DFT results

Nb$_{7}$Mn in I4/mmm, No. 139
functional: PET-OMat-S (machine-learned potential)
bulk elastic modulus: 178 GPa

MgCa in Pm-3m
functional: MACE-MPA-0 (machine-learned potential)
bulk elastic modulus: 24 GPa

Ni$_{2}$CuIn$_{4}$ in R$\bar{3}$m, No. 166, with the lattice vectors of Ni$_{2}$AuIn$_{4}$
functional: SevenNet-0 (machine-learned potential)
bulk elastic modulus: 62 GPa

Rh$_{5}$Ag$_{3}$ in Pmm2, No. 25
functional: MACE-MPA-0 (machine-learned potential)
bulk elastic modulus: 145 GPa

ordered CsCaP$_{0.5}$As$_{0.5}$ in P4mm, No. 99
functional: DFT (r2SCAN)
bulk elastic modulus: 23 GPa

Sc$_{3}$Zn$_{2}$In in P4/mmm, No. 123
functional: BEEF-vdW
bulk elastic modulus: 69 GPa

C$_{5}$H$_{5}$Cl$_{3}$GaN in P2$_{1}$/c, No. 14
functional: r2SCAN+D3(BJ)
bulk elastic modulus: 10 GPa

ordered SrMn$_{2}$Sn$_{0.5}$Si$_{1.5}$ in Amm2, No. 38
functional: PET-OMat-S (machine-learned potential)
bulk elastic modulus: 50 GPa

ZrSi3C4 in Amm2, on the lattice of TiSi3C4
functional: DFT-PBEsol
bulk elastic modulus: 243 GPa

Cs$_{2}$KVCl$_{6}$ in Fm$\bar{3}$m, No. 225
functional: MACE-MPA-0 (machine-learned potential)
bulk elastic modulus: 14 GPa

ordered CdSnSb$_{1.5}$P$_{0.5}$ in C2, No. 5
functional: PET-MAD-S 1.6 (machine-learned potential)
bulk elastic modulus: 45 GPa

Cd$_{4}$In$_{2}$AsPN$_{8}$ in Pm, No. 6
functional: PET-OMat-S (machine-learned potential)
bulk elastic modulus: 124 GPa

Pb4MgS2Se3 in R-3m
functional: DFT-PBEsol
bulk elastic modulus: 58 GPa

NaAgTa$_{2}$N$_{4}$ in P1, No. 1
functional: PET-OMAD-S (machine-learned potential)
bulk elastic modulus: 96 GPa

TiInBr$_{6}$ in R$\bar{3}$, No. 148
functional: DFT-PBEsol
bulk elastic modulus: 24 GPa

Y2Co3RuGe4 in P-4m2
functional: DFT (r2SCAN)
bulk elastic modulus: 135 GPa

Nb$_{11}$V in Cmmm, No. 65
functional: DFT-PBEsol
bulk elastic modulus: 182 GPa

ordered Al$_{0.25}$In$_{0.25}$Ga$_{0.5}$P$_{0.25}$Sb$_{0.75}$ in P1, No. 1, P1-ordered, unlike-pair fraction 83%
functional: PET-MAD-S 1.6 (machine-learned potential)
bulk elastic modulus: 51 GPa

Sn$_{2}$TeSe$_{6}$ in P$\bar{3}$1m, No. 162, with the lattice vectors of Sn$_{2}$TeS$_{6}$
functional: rev-vdW-DF2
bulk elastic modulus: 57 GPa

ordered Ba$_{0.5}$Sr$_{0.5}$PtSi in P$\bar{6}$m2, No. 187
functional: PET-OMAD-S (machine-learned potential)
bulk elastic modulus: 77 GPa

TiNiAl$_{3}$ in P3m1, No. 156
functional: SevenNet-l3i5 (machine-learned potential)
bulk elastic modulus: 96 GPa

CsRbBr2Cl4 in R-3m
functional: hybrid DFT (HSE06)
bulk elastic modulus: 10 GPa

VCu$_{3}$ in Fm$\bar{3}$m, No. 225
functional: hybrid DFT (HSE06)
bulk elastic modulus: 158 GPa

MgIn$_{2}$Se$_{2}$S$_{2}$ in C2, No. 5
functional: DFT (r2SCAN)
bulk elastic modulus: 34 GPa

Ca2Pt2Hg in Immm
functional: DFT-PBEsol
bulk elastic modulus: 86 GPa

CdHfN$_{2}$ in P3m1, No. 156
functional: hybrid DFT (HSE06)
bulk elastic modulus: 182 GPa

NbWCr$_{2}$ in Fm$\bar{3}$m, No. 225
functional: MACE-MPA-0 (machine-learned potential)
bulk elastic modulus: 299 GPa

CuInBr4 in I-4
functional: DFT (r2SCAN)
bulk elastic modulus: 10 GPa

ordered Sr$_{0.8}$Ca$_{0.2}$O in I4/m, No. 87
functional: rigid-ion Morse (force field)
bulk elastic modulus: 82 GPa

Nb$_{3}$MoC$_{4}$ in I4/mmm, No. 139
functional: hybrid DFT (HSE06)
bulk elastic modulus: 340 GPa

Mg$_{2}$CdSnSe$_{4}$ in Pmm2, No. 25
functional: MACE-MPA-0 (machine-learned potential)
bulk elastic modulus: 55 GPa

ZrCoNi2Al4 in P4/mmm
functional: PET-OMat-S (machine-learned potential)
bulk elastic modulus: 133 GPa